{"compound": "diamond cubic Si", "space_group": "Fd-3m", "system": "Sc on Si's site, charge +1, Sc relaxed off the site", "method": "r²SCAN", "remark": "rough, as its electronic state depends on the k-points; rough, as an atom is too loosely held to be harmonic; sensitive to a small gap between the defect's levels", "on-site force constant of Sc (softest direction) [eV/Å²]": 4.7, "on-site force constant of Sc (intermediate direction) [eV/Å²]": 6.2, "on-site force constant of Sc (stiffest direction) [eV/Å²]": 11.9}
{"compound": "the gas-phase reaction Ru(dmbd)(CO)3 → Ru(CO)3 + dmbd", "system": "dmbd: 2,3-dimethylbutadiene", "method": "a collision-limit estimate on CCSD(T)//PBE0-D3(BJ)", "remark": "not checked against measurements", "log10 of an upper bound on the high-pressure rate constant in s⁻¹ (200 °C)": -11.5, "log10 of an upper bound on the high-pressure rate constant in s⁻¹ (300 °C)": -5.9, "log10 of an upper bound on the high-pressure rate constant in s⁻¹ (400 °C)": -2.0}
{"compound": "amorphous HfO₂ surface with OH at an areal density of 6.7 nm⁻²", "system": "surface O atom (bonded to H and Hf, and to Si of the adsorbate; 0.1 Å below the adsorbate-free surface's top heavy atom; one of 2 alike) beside intact adsorbed SiCl4, θ = 0.84 nm⁻²", "method": "HSE06 ΔSCF on r2SCAN+rVV10 geometries", "remark": "its lab check passed, but had no case like this; one small patch, and a learned potential made the glass; at best metastable, as a reacted form is lower", "core-level O 1s binding energy (from the vacuum level of the adsorbate-free surface, calibrated to one measured line) [eV]": 537.03, "core-level O 1s binding-energy shift (relative to the substrate's own line) [eV]": 2.68}
{"compound": "bare a-InGaZnO₄", "system": "C atom (bonded to 2 H, C and Ga; one of 2 alike) of intact adsorbed GaEt3, θ = 0.86 nm⁻²", "method": "r2SCAN+rVV10", "remark": "one small patch, and a learned potential made the glass; partly dissociated, with a bond stretched by over 18%; at best metastable, as a reacted form is lower", "shortest bond length C-H [Å]": 1.09, "longest bond length C-H [Å]": 1.10, "bond length C-C [Å]": 1.53, "bond length C-Ga [Å]": 1.95, "height above the adsorbate-free surface's top heavy atom [Å]": 1.1}